Computed values

Ti3Sn (space group Pm-3m), Pb substituting for Sn, 1 in 8 | rMS-RPBEl (remark: doubtful: it includes the strain energy of another functional's geometry) | substitutional energy: 0.87 eV
Nb3Ru4In (space group R-3m, no. 166), point defect Sc_Nb (8-fold site), substitution level 1/12 | DFT (PBEsol) | substitutional energy: -1.44 eV
MnPt2Se6, point defect As_Se (next to 1 Mn and 2 Pt) in a sheet, substitution level 1/18 | r2SCAN meta-GGA | substitutional energy: 1.13 eV
cadmium diarsenide (space group I4_122, no. 98), point defect Hf_Cd, substitution level 1/8 | DFT (PBEsol) | substitutional energy: 0.62 eV
Nb6Zn7 (space group R-3m), In substituting for Zn (6-fold site), 1 in 28 | r²SCAN+D3(BJ)+SOC (remark: doubtful: it includes the strain energy of another functional's geometry) | substitutional energy: 0.29 eV
InGa4N5 (space group Cm, no. 8), point defect Si_Ga (site 3 of 4), substitution level 1/12 | optB88-vdW (remark: doubtful: it includes the strain energy of another functional's geometry) | substitutional energy: -0.40 eV
tantalum disulphide (space group R-3m, no. 166), point defect Na_Ta, substitution level 1/8 | GAM (remark: doubtful: it includes the strain energy of another functional's geometry) | substitutional energy: 1.56 eV
BeCd3S4 (space group P-43m, no. 215), point defect P_S, substitution level 1/16 | r²SCAN+D3(BJ)-ATM (remark: doubtful: it includes the strain energy of another functional's geometry) | substitutional energy: 2.83 eV
Hg2Zn5Se2Te5 (space group P1, no. 1), point defect Bi_Hg (next to 4 Te), substitution level 1/4 | HSE06 hybrid DFT (remark: doubtful: it includes the strain energy of another functional's geometry) | substitutional energy: 1.74 eV
TiTaMoRu (space group F-43m, no. 216), point defect Hf_Ta, substitution level 1/8 | r2SCAN meta-GGA | substitutional energy: 0.28 eV
Pb2CdSeTe2 (space group P-3m1, no. 164), point defect As_Te, substitution level 1/8 | DFT (PBEsol) (remark: doubtful) | substitutional energy: 1.29 eV
1T-niobium(IV) sulfide (space group P-3m1, no. 164), point defect Sb_S, substitution level 1/18 | r²SCAN+D3(BJ) | substitutional energy: 2.11 eV
Pd2Ag7 (space group P-31m), Mg substituting for Ag (next to 10 Ag and 2 Pd), 1 in 21 | HSE06 hybrid DFT (remark: doubtful: it includes the strain energy of another functional's geometry) | substitutional energy: -0.71 eV
In2Ga2S3Te3, point defect P_S (site 1 of 3) in a sheet, substitution level 1/6 | r2SCAN meta-GGA | substitutional energy: 1.65 eV
A15 V3Co, point defect Ru_Co, substitution level 1/8 | r2SCAN meta-GGA | substitutional energy: -0.44 eV
thortveitite-type scandium digermanate, point defect Bi_Ge, substitution level 1/6 | DFT-LDA (remark: doubtful: it includes the strain energy of another functional's geometry) | substitutional energy: 4.90 eV
hafnium germanate (space group C2/c, no. 15), point defect Ag_Hf, substitution level 1/4 | SevenNet-0 (machine-learned potential) | substitutional energy: 13.48 eV
ZrNiZn3 (space group P-1), Cd substituting for Zn (6-fold site), 1 in 18 | r2SCAN meta-GGA | substitutional energy: 0.48 eV
UIrSi3 (space group I4mm, no. 107), point defect Pt_Ir, substitution level 1/5 | rVV10 | substitutional energy: 0.29 eV
AgCu2Al4 (space group R-3m, no. 166), point defect Zn_Al (next to 12 Al), substitution level 1/16 | DFT (PBEsol) | substitutional energy: 0.07 eV
Mg7In (space group C2/m, no. 12), point defect Ag_In, substitution level 1/4 | DFT (PBEsol) | substitutional energy: 0.14 eV
chalcopyrite silver indium ditelluride, point defect P_In, substitution level 1/8 | DFT (PBEsol) | substitutional energy: 2.14 eV
MgPtCu4 (space group F-43m, no. 216), point defect In_Mg, substitution level 1/4 | PET-OMat-S (machine-learned potential) | substitutional energy: 0.75 eV
Ag2HgSnS3Se (space group Cm, no. 8), point defect P_S (site 1 of 2), substitution level 1/12 | HSE06 hybrid DFT | substitutional energy: 1.43 eV